Simulation summary

gas-phase reaction Rh(hfac)(CO) + SiH2Cl2 → Rh(SiH2Cl)(hfac)Cl(CO), hfac: hexafluoroacetylacetonate
functional: ωB97X-D3(BJ)
Hirshfeld stockholder charge of the first reactant's rhodium atom: 0.31 e
length of the silicon–chlorine bond that reacts in the second reactant: 2.04 Å
Mayer's bond order for the reacting silicon-chlorine bond in the second-listed reactant: 1.18
net atomic charge of Si in the second reactant from Hirshfeld analysis: 0.35 e

formation of RhH(GeH3)Cl3 from RhCl3 and GeH4 by gas-phase oxidative addition
functional: ωB97X-D3(BJ)
remark: a ground state's spin is unsure
Hirshfeld stockholder charge of the first reactant's rhodium atom: 0.47 e